Calculated properties

When the gas-phase reaction ZrCl3(NCO) → ZrCl3 + NCO is calculated with r²SCAN-D4//PBE0-D3(BJ) (remark: not checked against measurements), the bond dissociation enthalpy at 298 K is 481.0 kJ/mol.
We ran ωB97M(2)//PBE0-D3(BJ) on the gas-phase reaction Ti(NHtBu)(NMe2)3 → Ti(NMe2)3 + NHtBu (remark: not checked against measurements) and found that its bond dissociation enthalpy at 298 K is 369.8 kJ/mol.
When the gas-phase reaction SnMe3(OtBu) → SnMe2(OtBu) + Me is calculated with PBE0-D3(BJ), the bond dissociation enthalpy at 298 K is 277.6 kJ/mol and the reaction entropy at 298 K and 1 bar is 161 J/(mol K).
We ran ωB97M(2)//PBE0-D3(BJ) on the gas-phase reaction GaCl3(CO) → GaCl3 + CO (remark: this method missed its lab check) and found that its bond dissociation enthalpy at 298 K is 30.4 kJ/mol.
We ran CCSD(T)//PBE0-D3(BJ) on the gas-phase reaction AlEt3(C2H4) → AlEt3 + C2H4 (remark: a ligand is only loosely held) and found that its bond dissociation enthalpy at 298 K is 32.6 kJ/mol.
When the gas-phase reaction PCl2(NH2) → PCl2 + NH2 is calculated with CCSD(T)//PBE0-D3(BJ) (remark: not checked against measurements), the bond dissociation enthalpy at 298 K is 334.0 kJ/mol.
When the gas-phase reaction SiMe3(vinyl) → SiMe3 + vinyl is calculated with r²SCAN-D4//PBE0-D3(BJ) (remark: not checked against measurements), the bond dissociation enthalpy at 298 K is 386.4 kJ/mol.
We ran PBE0-D3(BJ) on the gas-phase reaction GeH3(NMe2) → GeH2(NMe2) + H and found that its bond dissociation enthalpy at 298 K is 315.6 kJ/mol and its reaction entropy at 298 K and 1 bar is 117 J/(mol K).
We ran CCSD(T)//PBE0-D3(BJ) on the gas-phase reaction Si(NHMe)4 → Si(NHMe)3 + NHMe (remark: not checked against measurements) and found that its bond dissociation enthalpy at 298 K is 446.8 kJ/mol.
We ran ωB97M(2)//PBE0-D3(BJ) on the gas-phase reaction SiMe2(NMe2)2 → SiMe(NMe2)2 + Me and found that its bond dissociation enthalpy at 298 K is 390.3 kJ/mol.
When the gas-phase reaction InCl2(OtBu) → InCl(OtBu) + Cl is calculated with PBE0-D3(BJ) (remark: not checked against measurements), the bond dissociation enthalpy at 298 K is 356.6 kJ/mol and the reaction entropy at 298 K and 1 bar is 137 J/(mol K).
When the gas-phase reaction PbH4 → PbH3 + H is calculated with ωB97M-V//PBE0-D3(BJ), the bond dissociation enthalpy at 298 K is 280.5 kJ/mol, the Gibbs energy of reaction at 298 K and 1 bar is 243 kJ/mol, the Gibbs energy of reaction at 500 K and 1 bar is 217 kJ/mol and the Gibbs energy of reaction at 700 K and 1 bar is 190 kJ/mol.
We ran PBE0-D3(BJ) on the gas-phase reaction Ti(NMe2)3(acac) → Ti(NMe2)2(acac) + NMe2 (acac: acetylacetonato) (remark: not checked against measurements) and found that its bond dissociation enthalpy at 298 K is 225.3 kJ/mol and its reaction entropy at 298 K and 1 bar is 192 J/(mol K).
When the gas-phase reaction CI3 → CI2 + I is calculated with ωB97M(2)//PBE0-D3(BJ), the bond dissociation enthalpy at 298 K is 192.2 kJ/mol.
When the gas-phase reaction SiCl3(OiPr) → SiCl2(OiPr) + Cl is calculated with CCSD(T)//PBE0-D3(BJ), the bond dissociation enthalpy at 298 K is 467.5 kJ/mol.
When the gas-phase reaction SiH3 → SiH2 + H is calculated with ωB97M(2)//PBE0-D3(BJ), the bond dissociation enthalpy at 298 K is 286.4 kJ/mol.
We ran ωB97M-V//PBE0-D3(BJ) on the gas-phase reaction Sr(dmp)2 → Sr(dmp) + dmp (dmp: 3-dimethylaminopropyl) (remark: not checked against measurements) and found that its bond dissociation enthalpy at 298 K is 255.1 kJ/mol, its Gibbs energy of reaction at 298 K and 1 bar is 195 kJ/mol, its Gibbs energy of reaction at 500 K and 1 bar is 151 kJ/mol and its Gibbs energy of reaction at 700 K and 1 bar is 107 kJ/mol.
We ran ωB97M(2)//PBE0-D3(BJ) on the gas-phase reaction BMe3(OH2) → BMe3 + H2O (remark: this method missed its lab check) and found that its bond dissociation enthalpy at 298 K is 8.3 kJ/mol.
We ran ωB97M(2)//PBE0-D3(BJ) on the gas-phase reaction Mo(EtCp)2H2 → Mo(EtCp)2H + H (remark: not checked against measurements) and found that its bond dissociation enthalpy at 298 K is 290.4 kJ/mol.
When the gas-phase reaction GeCl2(OH2) → GeCl2 + H2O is calculated with ωB97M-V//PBE0-D3(BJ) in PySCF (remark: not checked against measurements), the bond dissociation enthalpy at 298 K is 55.1 kJ/mol.
When the gas-phase reaction ZnMe(OEt) → ZnMe + OEt is calculated with ωB97M-V//PBE0-D3(BJ) (remark: not checked against measurements; unsure, as CCSD(T) disagrees), the bond dissociation enthalpy at 298 K is 358.9 kJ/mol, the Gibbs energy of reaction at 298 K and 1 bar is 313 kJ/mol, the Gibbs energy of reaction at 500 K and 1 bar is 280 kJ/mol and the Gibbs energy of reaction at 700 K and 1 bar is 246 kJ/mol.
We ran CCSD(T)//PBE0-D3(BJ) on the gas-phase reaction GeMe3Cl → GeMe3 + Cl and found that its bond dissociation enthalpy at 298 K is 433.8 kJ/mol.
When the gas-phase reaction ZrCl3(NSi2H6) → ZrCl3 + NSi2H6 (NSi2H6: disilylamido) is calculated with ωB97M-V//PBE0-D3(BJ) (remark: not checked against measurements), the bond dissociation enthalpy at 298 K is 448.1 kJ/mol, the Gibbs energy of reaction at 298 K and 1 bar is 391 kJ/mol, the Gibbs energy of reaction at 500 K and 1 bar is 352 kJ/mol and the Gibbs energy of reaction at 700 K and 1 bar is 314 kJ/mol.
We ran ωB97M-V//PBE0-D3(BJ) on the gas-phase reaction ZnEtCl → ZnEt + Cl and found that its bond dissociation enthalpy at 298 K is 454.4 kJ/mol, its Gibbs energy of reaction at 298 K and 1 bar is 414 kJ/mol, its Gibbs energy of reaction at 500 K and 1 bar is 386 kJ/mol and its Gibbs energy of reaction at 700 K and 1 bar is 358 kJ/mol.